Q: What does DD-PBE0 on HSE06 geometries give for Zn on the Ga site in InGaZnO4 (P2/m) (Ga and Zn ordered in rows, charge +1, spin 1, about Cs symmetry, nucleus: In with 6 O at 2.14 to 2.24 Å, 3.28 Å from the atom with the most spin, mean of 2 alike)?
A: The indium-115 quadrupole coupling constant eQV_zz/h is 153 MHz and the integrated spin magnetization in the atom's Voronoi volume is -0.002 electrons.

Q: What does r²SCAN on HSE06 geometries give for a substitutional Li impurity at the In site in bixbyite In2O3 (Ia-3) (charge -1, spin 1/2, on the In site with 6 O at a mean 2.19 Å, about C1 symmetry, nucleus: In with 6 O at 2.13 to 2.26 Å, 2.26 Å from the atom with the most spin) (remark: this charge is never the stable one)?
A: The indium-115 quadrupole coupling constant eQV_zz/h is 160 MHz and the integrated spin magnetization in the atom's Voronoi volume is -0.006 electrons.